Computed values

Ti5NbZn6 [Immm] by HSE06 (remark: doubtful: it includes the strain energy of another functional's geometry) => formation energy from the elements -0.20 eV per atom
Be2Ge2PAs3 [C2] by MACE-MPA-0+D3(BJ) (machine-learned potential) => VRH shear modulus G 44.30 GPa, isotropic Young's modulus in the Voigt–Reuss–Hill (VRH) scheme 114.3 GPa, isotropic Poisson ratio (VRH) 0.290, longitudinal wave velocity of the polycrystalline aggregate 5.702 km s⁻¹, transverse wave speed c_T in a polycrystalline solid 3.102 km s⁻¹, θ_D from elastic constants 386.8 K